{"formula": "surface reaction PH₂* → PH* + H* on the Si-terminated PtSi(011) surface (axes b < a < c)", "xc": "harmonic transition-state theory on RPBE//rev-vdW-DF2", "remark": "the barrier may be too low, as DFT didn't follow the whole path", "log10 of the forward rate constant in s⁻¹ (200 °C)": 2.1, "log10 of the forward rate constant in s⁻¹ (300 °C)": 3.8, "log10 of the forward rate constant in s⁻¹ (400 °C)": 5.1, "log10 of the backward rate constant in s⁻¹ (300 °C, per site at unit coverages)": 3.7}
{"formula": "reaction Rh(acac)3* + H* → Rh(acac)2* + Hacac* on Si-terminated MnP-type RhSi(011) (axes b < a < c)", "case": "Hacac: acetylacetone (enol), acac: acetylacetonate", "xc": "harmonic transition-state theory on RPBE//rev-vdW-DF2", "remark": "the path may rise further; only an estimate, as no saddle converged", "log10 of the forward rate constant in s⁻¹ (200 °C, per site at unit coverages)": 3.7, "log10 of the forward rate constant in s⁻¹ (300 °C, per site at unit coverages)": 5.6, "log10 of the forward rate constant in s⁻¹ (400 °C, per site at unit coverages)": 6.9, "log10 of the backward rate constant in s⁻¹ (300 °C, per site at unit coverages)": -18.2}
{"formula": "elementary step AlH(CH₃)* → AlH* + CH₃* on IrAl(110) with mixed Al/Ir termination", "xc": "harmonic transition-state theory on RPBE//rev-vdW-DF2", "remark": "a bond is so stretched that an adsorbate may be little more than its pieces; the barrier may be far too high, as the path may not begin at the reactant's lowest pose; an earlier saddle may be higher", "log10 of the forward rate constant in s⁻¹ (200 °C)": -6.5, "log10 of the forward rate constant in s⁻¹ (300 °C)": -3.4, "log10 of the forward rate constant in s⁻¹ (400 °C)": -1.2}
{"formula": "the reaction CHCHCHCHCHO* + O* → CHCHCHCCHO* + OH* on Cu(111)", "xc": "harmonic transition-state theory on optB88-vdW//rev-vdW-DF2", "remark": "the same calculation in rev-vdW-DF2 missed its lab check on barriers", "log10 of the forward rate constant in s⁻¹ (200 °C, per site at unit coverages)": 4.7, "log10 of the forward rate constant in s⁻¹ (300 °C, per site at unit coverages)": 6.2, "log10 of the forward rate constant in s⁻¹ (400 °C, per site at unit coverages)": 7.3, "log10 of the backward rate constant in s⁻¹ (300 °C, per site at unit coverages)": 4.8}
{"formula": "reaction MoBr₂* + H* → MoBr* + HBr* on the Mo(110) surface", "xc": "harmonic transition-state theory on RPBE//rev-vdW-DF2", "remark": "probably too high; only an estimate, as no saddle converged", "log10 of the forward rate constant in s⁻¹ (200 °C, per site at unit coverages)": -12.4, "log10 of the forward rate constant in s⁻¹ (300 °C, per site at unit coverages)": -7.7, "log10 of the forward rate constant in s⁻¹ (400 °C, per site at unit coverages)": -4.4}
{"formula": "the reaction cyclo[CH(O)CHCH2CH2CHCH]* → cyclo[CH(O)CHCH2CHCHCH]* + H* on Ir(111)", "xc": "harmonic transition-state theory on RPBE//rev-vdW-DF2", "log10 of the forward rate constant in s⁻¹ (200 °C)": 10.1, "log10 of the forward rate constant in s⁻¹ (300 °C)": 10.6, "log10 of the forward rate constant in s⁻¹ (400 °C)": 11.0, "log10 of the backward rate constant in s⁻¹ (300 °C, per site at unit coverages)": 4.7}
{"formula": "elementary step SiH₃OH* + * → SiH₂OH* + H* on tetragonal WSi₂(112) with Si termination", "xc": "harmonic transition-state theory on optB88-vdW//rev-vdW-DF2", "remark": "the same calculation in rev-vdW-DF2 missed its lab check on barriers", "log10 of the forward rate constant in s⁻¹ (200 °C)": 7.9, "log10 of the forward rate constant in s⁻¹ (300 °C)": 8.5, "log10 of the forward rate constant in s⁻¹ (400 °C)": 9.0, "log10 of the backward rate constant in s⁻¹ (300 °C, per site at unit coverages)": 1.2, "log10 of the reaction probability per collision from the gas (300 °C)": -3.0}
{"formula": "reaction Ru(CH3)Cp(CO)2* → RuCp(CO)2* + CH3* on Ru(0001)", "xc": "harmonic transition-state theory on r2SCAN+rVV10//rev-vdW-DF2", "remark": "the same calculation in rev-vdW-DF2 missed its lab check on barriers; it probably has a faster way to split", "log10 of the forward rate constant in s⁻¹ (200 °C)": 9.3, "log10 of the forward rate constant in s⁻¹ (300 °C)": 9.9, "log10 of the forward rate constant in s⁻¹ (400 °C)": 10.4, "log10 of the backward rate constant in s⁻¹ (300 °C, per site at unit coverages)": -2.7, "log10 of the reaction probability per collision from the gas (300 °C)": 0.0}
{"formula": "reaction Ni(EtCp)2* → Ni(EtCp)* + (EtCp)* on Ni/Si-terminated NiSi(111)", "xc": "harmonic transition-state theory on rev-vdW-DF2", "remark": "this method missed its lab check on barriers; only an estimate, as no saddle converged", "log10 of the forward rate constant in s⁻¹ (200 °C)": 4.9, "log10 of the forward rate constant in s⁻¹ (300 °C)": 6.2, "log10 of the forward rate constant in s⁻¹ (400 °C)": 7.1, "log10 of the backward rate constant in s⁻¹ (300 °C, per site at unit coverages)": -18.1, "log10 of the reaction probability per collision from the gas (300 °C)": 0.0}
{"formula": "dissociation of adsorbed Mo(NH₃)Br₂ into adsorbed Mo(NH₂)Br₂ and H on Mo/N-terminated β-Mo₂N(001)", "xc": "harmonic transition-state theory on optB88-vdW//rev-vdW-DF2", "remark": "the same calculation in rev-vdW-DF2 missed its lab check on barriers; the barrier may be too low, as DFT didn't follow the whole path", "log10 of the forward rate constant in s⁻¹ (200 °C)": 2.2, "log10 of the forward rate constant in s⁻¹ (300 °C)": 4.0, "log10 of the forward rate constant in s⁻¹ (400 °C)": 5.3, "log10 of the backward rate constant in s⁻¹ (300 °C, per site at unit coverages)": 0.7}
{"formula": "the reaction Ni(CH3N(CH2)CH2CH2N(CH3)CH3)* → Ni* + CH3N(CH2)CH2CH2N(CH3)CH3* on Al/Ni-terminated NiAl(110)", "xc": "harmonic transition-state theory on optB88-vdW//rev-vdW-DF2", "remark": "the same calculation in rev-vdW-DF2 missed its lab check on barriers; the saddle has no imaginary mode on a rigid slab; DFT didn't follow the whole path", "log10 of the forward rate constant in s⁻¹ (200 °C)": 3.5, "log10 of the forward rate constant in s⁻¹ (300 °C)": 5.1, "log10 of the forward rate constant in s⁻¹ (400 °C)": 6.2, "log10 of the backward rate constant in s⁻¹ (300 °C, per site at unit coverages)": 10.2}
{"formula": "the reaction Al(C2H5)3Cl* → Al(C2H5)2Cl* + C2H5* on Al-terminated Al3Ta(110)", "xc": "harmonic transition-state theory on optB88-vdW//rev-vdW-DF2", "remark": "the same calculation in rev-vdW-DF2 missed its lab check on barriers; only an estimate, as no saddle converged", "log10 of the forward rate constant in s⁻¹ (200 °C)": 8.7, "log10 of the forward rate constant in s⁻¹ (300 °C)": 9.5, "log10 of the forward rate constant in s⁻¹ (400 °C)": 10.0, "log10 of the backward rate constant in s⁻¹ (300 °C, per site at unit coverages)": 5.5}
{"formula": "SiF₃I* dissociation to SiF₂I* and F* on C54-phase TiSi₂(131) with mixed Si/Ti termination (indexed with a < b < c)", "xc": "harmonic transition-state theory on rev-vdW-DF2", "remark": "this method missed its lab check on barriers; DFT didn't follow the whole path", "log10 of the forward rate constant in s⁻¹ (200 °C)": 7.6, "log10 of the forward rate constant in s⁻¹ (300 °C)": 8.4, "log10 of the forward rate constant in s⁻¹ (400 °C)": 9.0, "log10 of the backward rate constant in s⁻¹ (300 °C, per site at unit coverages)": -8.7, "log10 of the reaction probability per collision from the gas (300 °C)": -0.7}
{"formula": "SiIOC(CH₃)(CHC(CH₃)(O))* → acac* + SiI* on the Si-terminated IrSi(011) surface (b < a < c)", "case": "acac: acetylacetonate", "xc": "harmonic transition-state theory on optB88-vdW//rev-vdW-DF2", "remark": "the same calculation in rev-vdW-DF2 missed its lab check on barriers; a much lower path may exist", "log10 of the forward rate constant in s⁻¹ (200 °C)": 1.8, "log10 of the forward rate constant in s⁻¹ (300 °C)": 4.0, "log10 of the forward rate constant in s⁻¹ (400 °C)": 5.6}
{"formula": "the reaction AlI* → Al* + I* on Al/Co-terminated CoAl(110)", "xc": "harmonic transition-state theory on optB88-vdW//rev-vdW-DF2", "remark": "the same calculation in rev-vdW-DF2 missed its lab check on barriers; an earlier saddle may be higher", "log10 of the forward rate constant in s⁻¹ (200 °C)": 7.6, "log10 of the forward rate constant in s⁻¹ (300 °C)": 8.4, "log10 of the forward rate constant in s⁻¹ (400 °C)": 9.0, "log10 of the backward rate constant in s⁻¹ (300 °C, per site at unit coverages)": 8.0, "log10 of the reaction probability per collision from the gas (300 °C)": 0.0}
{"formula": "SiFI₃* → SiFI₂* + I* on Co/Si-terminated CoSi(100)", "xc": "harmonic transition-state theory on r2SCAN+rVV10//rev-vdW-DF2", "remark": "the same calculation in rev-vdW-DF2 missed its lab check on barriers; the barrier may be too low, as DFT didn't follow the whole path; the slab's lower magnetic state isn't used", "log10 of the forward rate constant in s⁻¹ (200 °C)": 11.0, "log10 of the forward rate constant in s⁻¹ (300 °C)": 11.2, "log10 of the forward rate constant in s⁻¹ (400 °C)": 11.4, "log10 of the backward rate constant in s⁻¹ (300 °C, per site at unit coverages)": 6.0, "log10 of the reaction probability per collision from the gas (300 °C)": 0.0}
{"formula": "SiH₂F₂* dissociation to SiH₂F* + F* over the Ru/Si-terminated CsCl-type RuSi(110) slab", "xc": "harmonic transition-state theory on RPBE//rev-vdW-DF2", "remark": "it probably has a faster way to split", "log10 of the forward rate constant in s⁻¹ (200 °C)": -0.5, "log10 of the forward rate constant in s⁻¹ (300 °C)": 1.8, "log10 of the forward rate constant in s⁻¹ (400 °C)": 3.5, "log10 of the backward rate constant in s⁻¹ (300 °C, per site at unit coverages)": 7.4, "log10 of the reaction probability per collision from the gas (300 °C)": -6.9}
{"formula": "SiCl₃OH* → SiCl₂OH* + Cl* on the Si-terminated (10-11) surface of hexagonal MoSi₂", "xc": "harmonic transition-state theory on RPBE//rev-vdW-DF2", "remark": "the reactant is unbound in this method, so this means little", "log10 of the forward rate constant in s⁻¹ (200 °C)": 0.2, "log10 of the forward rate constant in s⁻¹ (300 °C)": 2.2, "log10 of the forward rate constant in s⁻¹ (400 °C)": 3.7}
{"formula": "decomposition of adsorbed Al(CH₃CH(CH₃)O)I2 to adsorbed AlI₂ and CH₃CH(CH₃)O fragments on the Al-terminated (110) surface of γ-TiAl", "xc": "harmonic transition-state theory on r2SCAN+rVV10//rev-vdW-DF2", "remark": "the same calculation in rev-vdW-DF2 missed its lab check on barriers; the slab's lower magnetic state isn't used", "log10 of the forward rate constant in s⁻¹ (200 °C)": 3.6, "log10 of the forward rate constant in s⁻¹ (300 °C)": 5.2, "log10 of the forward rate constant in s⁻¹ (400 °C)": 6.4, "log10 of the backward rate constant in s⁻¹ (300 °C, per site at unit coverages)": 8.1, "log10 of the reaction probability per collision from the gas (300 °C)": 0.0}
{"formula": "reaction Hf(CH3)2(Cp)* → Hf(CH3)(Cp)* + CH3* on Si-terminated HfSi(210) (axes b < c < a)", "xc": "harmonic transition-state theory on r2SCAN+rVV10//rev-vdW-DF2", "remark": "the same calculation in rev-vdW-DF2 missed its lab check on barriers", "log10 of the forward rate constant in s⁻¹ (200 °C)": 3.7, "log10 of the forward rate constant in s⁻¹ (300 °C)": 5.3, "log10 of the forward rate constant in s⁻¹ (400 °C)": 6.4, "log10 of the backward rate constant in s⁻¹ (300 °C, per site at unit coverages)": 8.7}
{"formula": "CH₃CHCH(ads) → CH₃CCH(ads) + H(ads) on Al-terminated θ-phase CuAl₂(001)", "xc": "harmonic transition-state theory on RPBE//rev-vdW-DF2", "log10 of the forward rate constant in s⁻¹ (200 °C)": 3.4, "log10 of the forward rate constant in s⁻¹ (300 °C)": 5.1, "log10 of the forward rate constant in s⁻¹ (400 °C)": 6.4, "log10 of the backward rate constant in s⁻¹ (300 °C, per site at unit coverages)": 8.2}
{"formula": "Al(C₂H₅)₂* + ScCl₃* → Al(C₂H₅)₂Cl* + ScCl₂* step on the (111) surface of Al₃Sc with mixed Al/Sc termination", "xc": "harmonic transition-state theory on RPBE//rev-vdW-DF2", "remark": "a lower path, on which other bonds change too, may exist; only an estimate, as no saddle converged", "log10 of the forward rate constant in s⁻¹ (200 °C, per site at unit coverages)": -0.1, "log10 of the forward rate constant in s⁻¹ (300 °C, per site at unit coverages)": 2.1, "log10 of the forward rate constant in s⁻¹ (400 °C, per site at unit coverages)": 3.6, "log10 of the backward rate constant in s⁻¹ (300 °C, per site at unit coverages)": 8.6}
{"formula": "decomposition of adsorbed cyclo[CH₂CH₂CHCHCH] to adsorbed cyclopentadiene and adsorbed H on W(110)", "xc": "harmonic transition-state theory on RPBE//rev-vdW-DF2", "log10 of the forward rate constant in s⁻¹ (200 °C)": 11.5, "log10 of the forward rate constant in s⁻¹ (300 °C)": 11.8, "log10 of the forward rate constant in s⁻¹ (400 °C)": 12.0, "log10 of the backward rate constant in s⁻¹ (300 °C, per site at unit coverages)": 6.1}
{"formula": "the reaction CHCHC* → CHCC* + H* on Sc/Si-terminated ScSi(010) (axes c < a < b)", "xc": "harmonic transition-state theory on optB88-vdW//rev-vdW-DF2", "remark": "the same calculation in rev-vdW-DF2 missed its lab check on barriers", "log10 of the forward rate constant in s⁻¹ (200 °C)": -2.6, "log10 of the forward rate constant in s⁻¹ (300 °C)": 0.2, "log10 of the forward rate constant in s⁻¹ (400 °C)": 2.2}